{"compound": "Sr2TaNO3", "space_group": "Cmcm", "method": "HSE06", "lowest optical phonon at the zone centre (negative if imaginary) [cm⁻¹]": -71.01}
{"compound": "Hg3Al3Sb3SO2", "space_group": "Cm", "method": "AM05", "remark": "doubtful", "hole mass (harmonic mean over directions) [m_e]": 0.331}
{"compound": "Bi₃Br₂ISr₆", "space_group": "C2/m, #12", "method": "SevenNet-l3i5 (machine-learned potential)", "remark": "without LO-TO splitting", "highest zone-center phonon [cm⁻¹]": 122}
{"compound": "Be₄NaP₃", "space_group": "R3̄m, #166", "method": "r2SCAN", "volume [Å³ per atom]": 14.4}
{"compound": "TaTiZn₄", "space_group": "P4/mmm, #123", "method": "PBEsol", "lowest optical phonon at the zone centre (negative if imaginary) [cm⁻¹]": 87.13, "resistivity from phonons at 300 K (in the basal plane) [μΩ cm]": 9.151, "resistivity from phonons at 300 K (along c) [μΩ cm]": 27.56, "electron-phonon coupling constant λ": 0.231, "electrons' mean free path at 300 K [nm]": 12.50}
{"compound": "Ba₂GaPd", "space_group": "R3m, #160", "method": "WC", "calculated band gap [eV]": 0.00}
{"compound": "Pd₂PtSc₂Zr", "space_group": "Immm, #71", "method": "r2SCAN", "mean distance from Pd to its 9 nearest neighbours [Å]": 2.847}
{"compound": "AgLi₂Y₃", "space_group": "P4/mmm, #123", "method": "PBEsol", "volume [Å³ per atom]": 24.1}
{"compound": "ZrSi (zirconium monosilicide)", "space_group": "Cmcm, #63", "method": "LAK", "density of states within about 0.4 eV of the Fermi level [states/eV per atom]": 0.348}
{"compound": "half-Heusler HfRhAs", "space_group": "F-43m", "method": "r2SCAN", "remark": "doubtful", "mean electronic relative permittivity": 15.91, "mean lattice thermal conductivity at 300 K [W/(m K)]": 18.40, "mean lattice thermal conductivity at 300 K with a single isotope of each element [W/(m K)]": 18.49, "long-wavelength refractive index (mean over directions)": 3.989}
{"compound": "ordered GaAs₀.₅Sb₀.₅", "space_group": "Cm, #8", "system": "+3% axial strain in the [100] direction", "method": "CAM-B3LYP", "calculated smallest direct gap [eV]": 2.853, "experiment": "unstrained GaAs0.5Sb0.5 (alloy, F-43m): band gap 0.81 eV"}
{"compound": "H₄La₄S₂SeTe", "space_group": "C2/m, #12", "system": "biaxial ε∥ = +2.4%, (001) plane", "method": "TPSSh", "calculated band gap [eV]": 2.65}
{"compound": "WRu5Al4", "space_group": "P4/mmm", "method": "HSE06", "remark": "without LO-TO splitting", "highest zone-center phonon [cm⁻¹]": 358}
{"compound": "AgCl₆KSb", "space_group": "C2, #5", "method": "LDA", "remark": "doubtful: it relaxed to a cell whose proportions differ from the given one's by over 8%", "density of states within about 0.2 eV of the Fermi level [states/eV per atom]": 0.780}
{"compound": "SrSn2As2", "space_group": "C2/m", "method": "PET-OMAD-S (machine-learned potential)", "highest zone-centre vibration of the computed cell [cm⁻¹]": 184.0}
{"compound": "Br₆In₂KLu", "space_group": "R3, #146", "method": "HSE06", "elastic Debye temperature [K]": 90.03}
{"compound": "Ca₂MgS₃", "space_group": "Immm, #71", "method": "MACE-MPA-0 (machine-learned potential)", "formation energy [eV per atom]": -1.88}
{"compound": "Zn2HfO4", "space_group": "C2/m", "system": "+1% biaxial strain in the (010) plane, other dimensions held", "method": "r2SCAN", "remark": "without LO-TO splitting", "highest zone-center phonon [cm⁻¹]": 719}
{"compound": "Hf2PtS4Te2", "space_group": "Cm", "method": "rVV10", "formation energy [eV per atom]": -0.97}
{"compound": "CuP₃Si₂", "space_group": "Imm2, #44", "system": "biaxial ε∥ = -1%, (100) plane", "method": "r2SCAN", "lowest optical phonon at the zone centre (negative if imaginary) [cm⁻¹]": 94.20, "mean lattice thermal conductivity at 300 K [W/(m K)]": 33.34, "mean lattice thermal conductivity at 300 K with a single isotope of each element [W/(m K)]": 33.93}
{"compound": "1T-palladium diselenide", "space_group": "P3̄m1, #164", "system": "at 10 GPa", "method": "rev-vdW-DF2", "lowest optical phonon at the zone centre (negative if imaginary) [cm⁻¹]": 117.6}
{"compound": "MnPt₄", "space_group": "I4/m, #87", "method": "WC", "remark": "not the ground state", "calculated band gap [eV]": 0.00}
{"compound": "Cd3STe2", "space_group": "Imm2", "method": "PBEsol", "volume [Å³ per atom]": 30.7}
{"compound": "L12 AgPd₃", "method": "r2SCAN", "remark": "doubtful", "mean Fermi velocity [10⁵ m/s]": 3.096}
{"compound": "ordered Ba₀.₅Sr₀.₅CaSi", "space_group": "Pmn2₁, #31", "method": "r2SCAN", "hole mass (harmonic mean over directions) [m_e]": 0.629}
{"compound": "zircon-type LuVO4", "space_group": "I41/amd", "method": "r2SCAN", "lowest optical phonon at the zone centre (negative if imaginary) [cm⁻¹]": 96.96, "mean electronic relative permittivity": 4.143, "long-wavelength refractive index (mean over directions)": 2.035, "birefringence (extraordinary less ordinary index)": 0.179}
{"compound": "LiInO₂ (lithium indate)", "space_group": "R3̄m, #166", "method": "MACE-MPA-0+D3(BJ) (machine-learned potential)", "elastic constant C44 [GPa]": 40.17, "Poisson's ratio (Hill average)": 0.286, "longitudinal speed of sound in a polycrystal [km/s]": 5.430, "transverse speed of sound in a polycrystal [km/s]": 2.971, "elastic Debye temperature [K]": 444.7}
{"compound": "Br₃PbTl", "space_group": "R3c, #161", "method": "PBEsol", "elastic constant C33 [GPa]": 20.46, "elastic constant C44 [GPa]": 6.87, "Poisson's ratio (Hill average)": 0.405, "longitudinal speed of sound in a polycrystal [km/s]": 2.153, "transverse speed of sound in a polycrystal [km/s]": 0.860, "elastic Debye temperature [K]": 86.77}
{"compound": "HfTiO4", "space_group": "I41md", "system": "+2.4% uniaxial strain along [001]", "method": "r2SCAN", "volume [Å³ per atom]": 11.6}
{"compound": "MgPb₂SnTe₄", "space_group": "C2/m, #12", "method": "r2SCAN", "remark": "without LO-TO splitting", "highest zone-center phonon [cm⁻¹]": 171}
{"compound": "Mo₅Ta₂", "space_group": "I4/mmm, #139", "method": "HSE06", "calculated band gap [eV]": 0.00}
{"compound": "Ba₂O₆ScZr", "space_group": "C2/m, #12", "system": "lattice fixed to that of Ba₂YZrO₆", "method": "HSE06", "density of states within about 0.2 eV of the Fermi level [states/eV per atom]": 0.514}